Computed values

With PBEsol, we obtain for InGaAl4P6 (P3m1) a hole mass (harmonic mean over directions) of 0.365 m_e, a shear modulus (Hill average) of 43.86 GPa, a Young's modulus (Hill average) of 111.8 GPa, an elastic constant C11 of 149.2 GPa, an elastic constant C12 of 53.33 GPa and an elastic constant C13 of 44.27 GPa.
With RPBE, we obtain for a two-dimensional (2D) nanosheet of trigonal MoSeTe (No. 164) (1-layer slab) a hole mass (harmonic mean over directions) of 0.842 m_e.
With PBE+D3, we obtain for monoclinic ordered LaAl0.5Ga0.5O3 (No. 12) (remark: doubtful) a hole mass (harmonic mean over directions) of 1.496 m_e.
With RPBE+D3, we obtain for a two-dimensional (2D) nanosheet of tetragonal SiS2 (No. 137) (3-layer slab) a hole mass (harmonic mean over directions) of 0.647 m_e.
Calculations on tetragonal ordered BaZr0.5Hf0.5O3 (No. 123) with r²SCAN (remark: doubtful) yield a hole mass (harmonic mean over directions) of 1.279 m_e.
Calculations on Pb5S4Se (R-3m) with PBE (remark: doubtful: the gap is so narrow that the bands may be inverted) yield a hole mass (harmonic mean over directions) of 0.108 m_e.
Calculations on a two-dimensional (2D) nanosheet of orthorhombic SnSe (No. 62) (4-layer slab) with rev-vdW-DF2 (remark: doubtful) yield a hole mass (harmonic mean over directions) of 0.268 m_e.
Calculations on rhombohedral TiSn3S4Se4 (No. 160) with r²SCAN yield a hole mass (harmonic mean over directions) of 0.707 m_e.
Calculations on monoclinic ordered Hf0.25Zr0.75SnS4 (No. 10) with PW91 (remark: doubtful: the gap is so narrow that the bands may be inverted) yield a hole mass (harmonic mean over directions) of 0.678 m_e.
Calculations on rhombohedral ordered InAl0.5Ga0.5O3 (No. 146) with PBE (remark: doubtful) yield a hole mass (harmonic mean over directions) of 2.019 m_e.
Calculations on orthorhombic SnCaZn2Hf4O12 (No. 71) with PBE (remark: doubtful) yield a hole mass (harmonic mean over directions) of 2.551 m_e.
Calculations on NaAlO2 (P41212) with PBE yield a hole mass (harmonic mean over directions) of 2.510 m_e.
Calculations on monoclinic ordered Sn0.25Ge0.25Si0.5O2 (No. 5) with LDA yield a hole mass (harmonic mean over directions) of 2.580 m_e and an energy of mixing from SnSiO4 and GeSiO4 in the C2221 structure of 0.756 meV/atom.
Calculations on orthorhombic BN (No. 42) with GLLB-SC yield a hole mass (harmonic mean over directions) of 1.010 m_e.
Calculations on trigonal Ba2PbTi3O9 (No. 156) with revPBE yield a hole mass (harmonic mean over directions) of 1.548 m_e.
Calculations on a two-dimensional (2D) nanosheet of rhombohedral MoS2 (3-layer slab) with LDA (VWN) yield a hole mass (harmonic mean over directions) of 0.751 m_e.
With PBEsol, we obtain for rhombohedral ordered YInAl1.5Ga0.5O6 (No. 146) a hole mass (harmonic mean over directions) of 1.715 m_e and an energy of mixing from YInGa2O6 and YInAl2O6 in the R3 structure of -0.546 meV/atom.
With r2SCAN+D3(BJ), we obtain for trigonal Al3P2As (No. 156) a hole mass (harmonic mean over directions) of 0.335 m_e.
Calculations on a two-dimensional (2D) nanosheet of tetradymite-type Sb2SeTe2 (No. 166) (2-layer slab) with PBE+D3(BJ) (remark: doubtful) yield a hole mass (harmonic mean over directions) of 0.216 m_e.
Calculations on monoclinic TiGe2O6 (No. 15) with vdW-DF-C09 yield a hole mass (harmonic mean over directions) of 2.108 m_e.
Calculations on tetragonal YSiGeTaO8 (No. 82) with PBEsol yield a hole mass (harmonic mean over directions) of 1.530 m_e, a shear modulus (Hill average) of 80.91 GPa, a Young's modulus (Hill average) of 216.0 GPa, an elastic constant C11 of 381.9 GPa, an elastic constant C12 of 204.1 GPa and an elastic constant C13 of 132.4 GPa.
Calculations on orthorhombic ordered Mg0.5Zn0.5Se0.25Te0.75 (No. 25) with PBE yield a hole mass (harmonic mean over directions) of 0.550 m_e, a shear modulus (Hill average) of 17.04 GPa, a Young's modulus (Hill average) of 44.86 GPa and a highest zone-centre vibration of the computed cell of 276.6 cm⁻¹.
With PBE, we obtain for monoclinic Li2AgCu2Cl5 (No. 12) a hole mass (harmonic mean over directions) of 2.977 m_e, a shear modulus (Hill average) of 6.44 GPa, a Young's modulus (Hill average) of 17.29 GPa, a highest zone-centre vibration of the computed cell of 386.7 cm⁻¹, a Poisson's ratio (Hill average) of 0.341 and a longitudinal speed of sound in a polycrystal of 2.861 km/s.
Calculations on monoclinic ordered Ge2Sn0.5Si0.5N4 (No. 6) with PBE+D3(BJ) (remark: doubtful) yield a hole mass (harmonic mean over directions) of 4.933 m_e.
With r2SCAN+D3(BJ), we obtain for orthorhombic PbSn3O8 (No. 65) a hole mass (harmonic mean over directions) of 1.491 m_e.
Calculations on Ti3F6Br5Cl (C2) with PBE+D3(BJ) yield a hole mass (harmonic mean over directions) of 1.204 m_e and a highest zone-centre vibration of the computed cell of 578.7 cm⁻¹.
Calculations on rhombohedral TlBiSeTe (No. 160) with PBE (remark: doubtful: the gap is so narrow that the bands may be inverted) yield a hole mass (harmonic mean over directions) of 0.115 m_e.
Calculations on a sheet of PtPdSe2TeS with r²SCAN (remark: doubtful) yield a hole mass (harmonic mean over directions) of 1.380 m_e.
With PBE, we obtain for HfSnGe4Si2O16 (Cm) a hole mass (harmonic mean over directions) of 1.573 m_e and an energy of mixing from SnGe2SiO8 and HfGe2SiO8 in the Pm structure of 2.860 meV/atom.
With PBEsol, we obtain for rhombohedral ordered Mg0.5Zn0.5Si0.5Ge0.5O3 (No. 146) (remark: doubtful) a hole mass (harmonic mean over directions) of 2.696 m_e.
With LAK, we obtain for Mg2ZnCd3O6 (Cm) (remark: doubtful) a hole mass (harmonic mean over directions) of 0.741 m_e.
With LDA, we obtain for rocksalt RbCl (No. 225) a hole mass (harmonic mean over directions) of 1.382 m_e.